GaLuO3 (R3, No. 146) | DFT (LDA) | calculated band gap Eg 3.2 eV
In2Sc3N5 (C2/m, No. 12) | DFT (PBEsol) | avg. NN distance at the In site (6 neighbors) 2.307 angstrom
CaF2-type NiSi2, -2.4% isotropic strain within the (110) plane | PET-OMAD-S (machine-learned potential) | strain energy 11.00 meV per atom | average in-plane stress (tensile positive) -5.746 GPa
ScGaZnO4 (R3m, No. 160) | PET-MAD-S 1.6+D3(BJ) (machine-learned potential) | atomic volume 11 Å³ per atom
K2CrO4 (Cmcm, No. 63), constrained to the Ag2CrO4 lattice | MACE-MPA-0 (machine-learned potential) (remark: without LO-TO splitting) | maximum zone-center phonon frequency (no LO-TO splitting) 1052 1/cm
InLiO (P4/mmm) | PET-MAD-S 1.6 (machine-learned potential) (remark: without LO-TO splitting) | maximum zone-center phonon frequency (no LO-TO splitting) 364 1/cm
beta-Si3N4, starting from the P63 structure | DFT (LDA) | relative energy vs. the P63/m polymorph 0.00 meV per atom
ScTaO4 (P-4m2, No. 115) | DFT (PBE) | atomic volume 11 Å³ per atom
SnSiO4 (P2), +2.4% biaxial strain in the (100) plane, other dimensions held | DFT (PBEsol) | average electron effective mass 0.48 mₑ
InSbSeTe2, sheet | HSE03 | calculated smallest valence-to-conduction band gap at the same k-point 1.020 eV
CsTiICl2 (P4/mmm, No. 123), uniaxially strained by -1.5% along [100] | DFT (PBE) | D(E) averaged from about 0.2 eV below to about 0.2 eV above EF 0.697 states/eV per atom | near-EF spin polarization 100 % | largest atomic spin magnetic moment 1.454 μ_B
GeSi2N4 (P2_1/m, No. 11), uniaxially strained by +2% along [010] | HSE06@PBE | calculated band gap Eg 5.0 eV
LiCaGa2 (F-43m, No. 216), constrained to the LiCaPb2 lattice | DFT (LDA) | calculated band gap Eg 0.0 eV
ZnSn2GeO4 (Cm), at 8 GPa | HSEsol | calculated smallest valence-to-conduction band gap at the same k-point 1.819 eV
AlSb (F-43m) | RPBE | bulk modulus K 48 GPa [experiment: bulk modulus 58.1 GPa]
NbHf3O8 (C222, No. 21), +2.4% strain along [100], no Poisson relaxation | PET-MAD-S 1.6 (machine-learned potential) | strain energy 6.667 meV per atom | stress along the uniaxial loading direction (positive for tension) 6.315 GPa